Task: estimate the HSE06+TS (on r2SCAN's structures) result for BiInSe$_3$ (R3m, No. 160) (scheme: MBD-FI, parts: layers).
Answer: exfoliation energy per unit area (HSE06+TS-vdW) 17.5 meV Å⁻²

Q: What does the study of doping limits (r2SCAN+rVV10, against HSE06's band edges) give for chalcopyrite CuBSe$_2$ (I-42d, No. 122)?
A: The n-type Fermi-level pinning position below the conduction band edge is 1.83 eV, the p-type pinning level E$_{pin}$ − E$_{VBM}$ is -1.05 eV and the minimum of the electron and hole doping limits is -1.05 eV.